First-principles data

Crystal & Symmetry & Method & E$_f$ [eV/atom] \\
\hline
trigonal Hf$_3$S$_2$Se$_2$Te$_2$ & No. 156 & rev-vdW-DF2 & -1.29 \\